First-principles data

Q: What does DFT-r2SCAN give for Be₂Sn₂PbTe₅ (I4mm)?
A: The volumetric mass density is 6.358 g/cc, the average nearest-neighbor distance is 2.708 Å, the unit-cell edge length a is 4.436 Å, the c is 29.22 Å and the mean bond length between the Be site and its 6 nearest neighbours is 2.924 Å.

Q: What does DFT-PBEsol give for In₂CuCoNi₂ (P3m1)?
A: The volumetric mass density is 9.644 g/cc, the average nearest-neighbor distance is 2.546 Å, the unit-cell edge length a is 4.231 Å, the c is 5.216 Å and the mean bond length between the Co site and its 14 nearest neighbours is 2.761 Å.

Task: estimate the DFT-r2SCAN result for HfAgSi2 (P4/nmm).
Answer: volumetric mass density 8.552 g/cc, average nearest-neighbor distance 2.691 Å, unit-cell edge length a 3.764 Å, c 9.387 Å and mean bond length between the Ag site and its 8 nearest neighbours 2.674 Å

Q: What does DFT-HSE06 give for ScCaRaPO₆ (F4̄3m)?
A: The volumetric mass density is 6.276 g/cc, the average nearest-neighbor distance is 1.980 Å, the unit-cell edge length a is 7.739 Å and the mean bond length between the P site and its 6 nearest neighbours is 1.740 Å.

Task: estimate the DFT-r2SCAN result for Ga₂V₆C (P4/mmm).
Answer: volumetric mass density 6.633 g/cc, average nearest-neighbor distance 2.263 Å, unit-cell edge length a 4.052 Å, c 6.969 Å and mean first-shell distance ⟨R⟩ for the V site 2.546 Å

Q: What does HSE06+D3 give for AuS2I (C2221)?
A: The volumetric mass density is 5.438 g/cc, the average nearest-neighbor distance is 2.238 Å, the unit-cell edge length a is 8.597 Å, the lattice constant b is 12.40 Å, the c is 4.445 Å and the mean bond length between the I site and its 2 nearest neighbours is 2.742 Å.

Task: estimate the DFT-HSE06 result for HgK₂SiTe₄ (P4₂/mcm) (P4̄2m ordering, 0% unlike pairs).
Answer: volumetric mass density 5.274 g/cc, average nearest-neighbor distance 2.903 Å, unit-cell edge length a 8.686 Å and c 6.820 Å

Q: What does DFT-r2SCAN give for Ni2CoCuIn8 (P422)?
A: The volumetric mass density is 8.605 g/cc, the average nearest-neighbor distance is 2.706 Å, the unit-cell edge length a is 6.403 Å, the c is 5.453 Å and the mean bond length between the Co site and its 10 nearest neighbours is 2.728 Å.

Q: What does DFT-r2SCAN give for ordered Mg₀.₅Zn₀.₅Ag (P4/mmm)?
A: The volumetric mass density is 7.609 g/cc and the mean bond length between the Zn site and its 12 nearest neighbours is 2.880 Å.

Q: What does DFT-r2SCAN give for ZnPd₂Ag (Fm3̄m)?
A: The volumetric mass density is 10.65 g/cc, the average nearest-neighbor distance is 2.694 Å, the unit-cell edge length a is 6.222 Å and the mean bond length between the Ag site and its 8 nearest neighbours is 2.694 Å.

Q: What does rev-vdW-DF2 give for AsOF (P2₁/c)?
A: The volumetric mass density is 3.796 g/cc, the lattice constant b is 4.507 Å, the c is 9.111 Å, the β angle of the conventional unit cell is 111.2 ° and the minimum distance from As to any other atom is 1.809 Å.

Task: estimate the DFT-PBEsol result for Si₄SO₇ (R3).
Answer: volumetric mass density 3.914 g/cc, average nearest-neighbor distance 1.781 Å, unit-cell edge length a 7.174 Å, c 7.321 Å and mean bond length between the Si site and its 7 nearest neighbours 2.060 Å

Task: estimate the DFT-r2SCAN result for MgFeCu2N (P4/mmm).
Answer: volumetric mass density 6.093 g/cc, average nearest-neighbor distance 2.101 Å, unit-cell edge length a 4.008 Å, c 3.753 Å and mean bond length between the Fe site and its 2 nearest neighbours 1.877 Å

Q: What does DFT-r2SCAN give for In₄P₃Bi (I4̄2m)?
A: The volumetric mass density is 5.557 g/cc, the average nearest-neighbor distance is 2.605 Å, the unit-cell edge length a is 6.112 Å, the c is 12.18 Å and the mean bond length between the In site and its 4 nearest neighbours is 2.648 Å.

Q: What does DFT-r2SCAN give for Al₅N₃As₂ (C2)?
A: The volumetric mass density is 3.792 g/cc, the average nearest-neighbor distance is 2.021 Å, the unit-cell edge length a is 10.71 Å, the lattice constant b is 4.868 Å, the c is 7.647 Å and the β angle of the conventional unit cell is 134.1 °.

Task: estimate the DFT-PBEsol result for Ni₂RhFe₅ (I4/mmm).
Answer: volumetric mass density 9.128 g/cc, average nearest-neighbor distance 2.522 Å, unit-cell edge length a 5.050 Å, c 7.127 Å and mean bond length between the Ni site and its 12 nearest neighbours 2.523 Å

Q: What does DFT-r2SCAN give for Ru3Si4 (C2/m)?
A: The volumetric mass density is 6.766 g/cc, the average nearest-neighbor distance is 2.373 Å, the unit-cell edge length a is 12.35 Å, the lattice constant b is 2.952 Å, the c is 5.623 Å and the β angle of the conventional unit cell is 95.54 °.

Task: estimate the DFT-PBEsol result for Pd₆TiY₂ (P6/mmm).
Answer: volumetric mass density 9.080 g/cc, average nearest-neighbor distance 2.702 Å, unit-cell edge length a 7.806 Å, c 2.995 Å and mean bond length between the Pd site and its 11 nearest neighbours 2.892 Å

Task: estimate the DFT-r2SCAN result for PbPdS (Pca2₁).
Answer: volumetric mass density 9.194 g/cc, average nearest-neighbor distance 2.533 Å, unit-cell edge length a 6.339 Å, lattice constant b 6.194 Å, c 6.360 Å and mean bond length between the Pb site and its 4 nearest neighbours 2.742 Å

Task: estimate the r2SCAN+rVV10 result for PTe (Cmcm).
Answer: volumetric mass density 5.349 g/cc, average nearest-neighbor distance 2.513 Å, unit-cell edge length a 3.076 Å, lattice constant b 11.29 Å, c 5.672 Å and mean bond length between the P site and its 3 nearest neighbours 2.730 Å

Task: estimate the DFT-r2SCAN result for Ti6RuTeSe (P-62c).
Answer: volumetric mass density 6.466 g/cc, average nearest-neighbor distance 2.637 Å, unit-cell edge length a 7.197 Å and c 6.811 Å

Q: What does DFT-r2SCAN give for Cu₈Ag (P3̄1m)?
A: The volumetric mass density is 9.345 g/cc, the average nearest-neighbor distance is 2.517 Å, the unit-cell edge length a is 4.481 Å, the c is 6.297 Å and the minimum distance from Ag to any other atom is 2.587 Å.

Task: estimate the DFT-r2SCAN result for Be2ZnSSe2 (Cmc21).
Answer: volumetric mass density 4.226 g/cc, average nearest-neighbor distance 2.189 Å, unit-cell edge length a 11.01 Å, lattice constant b 6.406 Å, c 6.093 Å and mean bond length between the Be site and its 4 nearest neighbours 2.210 Å

Q: What does r2SCAN+D3(BJ) give for SbNO₂Cl₆ (Cmmm) (remark: doubtful)?
A: The volumetric mass density is 2.671 g/cc.